{"compound": "CuAgPSe4", "space_group": "#82", "system": "(001) surface, terminated by half a layer of AgCu, with 2 Se beneath", "method": "r2SCAN+rVV10", "work function φ [eV]": 5.66}
{"compound": "Ga6Sr5O14", "space_group": "#14", "system": "gallium monovacancy (VGa), 4e (0.39, 0.06, 0.21)", "method": "r2SCAN with HSE06 band edges", "remark": "further charges may be stable", "number of unpaired electrons in the +3 charge state": 0.00, "number of unpaired electrons in the +2 charge state": 1, "number of unpaired electrons in the +1 charge state": 0.00, "number of unpaired electrons in the -1 charge state": 0.00, "number of unpaired electrons in the -3 charge state": 0.00}
{"compound": "ordered Hf0.75Ti0.25O2", "space_group": "#2", "system": "chlorine replacing oxygen (ClO), 2i site at (0.43, 0.66, 0.92)", "method": "HSE06", "remark": "further charges may be stable", "full width at half maximum of the emission band at 300 K for hole capture at charge 0 [eV]": 0.68}
{"compound": "GaSb0.489As0.511", "space_group": "F-43m", "system": "random alloy", "method": "HSE06", "calculated bandgap [eV]": 0.89}
{"compound": "trihafnium tetranitride (Hf3N4)", "space_group": "#12", "system": "sulfur replacing nitrogen (SN), 4i site at (0.15, 0, 0.34)", "method": "r2SCAN with HSE06 band edges", "remark": "further charges may be stable", "(0/+1) defect level below the bottom of the conduction band [eV]": 0.00}
{"compound": "In2S3", "space_group": "I41/amd", "method": "r2SCAN", "convex hull distance ΔE_hull [meV per atom]": 0.0, "cohesive energy [eV atom⁻¹]": 3.50, "D_calc [g/cm3]": 4.50, "experimental value": "cohesive energy = 3.45 eV per atom (heats of formation), density = 4.63 g/cm³ (β, 300 K)"}
{"compound": "CrGaCu2O4", "space_group": "#164", "system": "(10-10) surface, CuO2-terminated, with GaCr beneath, from the bulk band edges", "method": "HSE06", "E_vac − E_VBM [eV]": 5.94}
{"compound": "Ga2MgSe2S2", "space_group": "#166", "system": "nitrogen replacing sulfur (NS)", "method": "r2SCAN+rVV10 with HSE06 band edges", "remark": "further charges may be stable", "zero-phonon line (ZPL) for electron capture at q = 0 [eV]": 1.66, "Franck–Condon shift for electron capture at charge 0 [eV]": 0.63, "average phonon energy ⟨ħω⟩ for electron trapping at a defect of charge 0 [meV]": 35, "lower bound to the Huang-Rhys S factor for electron capture at a centre in charge state 0": 18.0, "classical barrier for electron capture by multiphonon emission at a center of charge 0 [eV]": 0.43, "peak emission energy E_em for electron capture at charge 0 (if radiative) [eV]": 1.04}
{"compound": "NbTaCuS4", "space_group": "#156", "method": "r2SCAN+rVV10", "V/N [Å³ per atom]": 17.7}
{"compound": "La2BaS4", "space_group": "#62", "system": "(100) surface, Ba-terminated, with S beneath", "method": "r2SCAN+rVV10", "surface energy γ [J/m^2]": 0.79}
{"compound": "Sr2SnO8H8", "space_group": "#14", "system": "(010) surface, H-terminated, with O beneath, from the bulk band edges", "method": "r2SCAN", "E_vac − E_VBM [eV]": 6.02}
{"compound": "BeCu2SiSe4", "space_group": "#121", "system": "silicon antisite on the beryllium site (SiBe), at the allowed chemical potentials that minimize its formation energy", "method": "r2SCAN with HSE06 band edges", "remark": "further charges may be stable", "formation energy E_f of the defect with charge +2 for a Fermi level at the top of the valence band [eV]": 0.71, "formation energy E_f of the defect with charge 0 for a Fermi level at the top of the valence band [eV]": 2.01, "formation energy E_f of the defect with charge -1 for a Fermi level at the top of the valence band [eV]": 3.48, "formation energy E_f of the defect with charge -2 for a Fermi level at the top of the valence band [eV]": 5.23}
{"compound": "C15b Ni4MgCa", "system": "(111) surface, terminated by half a layer of Ni, with Mg beneath", "method": "r2SCAN", "work function φ [eV]": 3.46}
{"compound": "AlCuTeSe", "space_group": "#9", "system": "aluminum monovacancy (VAl), at the allowed chemical potentials that minimize its formation energy", "method": "r2SCAN with HSE06 band edges", "remark": "further charges may be stable", "defect formation energy at mid-gap [eV]": 1.03}
{"compound": "wurtz-stannite MgCu2SiSe4", "system": "phosphorus replacing silicon (PSi)", "method": "r2SCAN with HSE06 band edges", "full width at half maximum of the emission band at 300 K for hole capture at charge 0 [eV]": 0.27}
{"compound": "cubic zinc monoselenide", "system": "tungsten replacing zinc (WZn)", "method": "DD-RSH-CAM", "zero-phonon line (ZPL) for electron capture at q = +2 [eV]": 1.65, "Franck–Condon shift for electron capture at charge +2 [eV]": 0.40, "average phonon energy ⟨ħω⟩ for electron trapping at a defect of charge +2 [meV]": 22, "lower bound to the Huang-Rhys S factor for electron capture at a centre in charge state +2": 18.2, "classical barrier for electron capture by multiphonon emission at a center of charge +2 [eV]": 0.96, "peak emission energy E_em for electron capture at charge +2 (if radiative) [eV]": 1.24}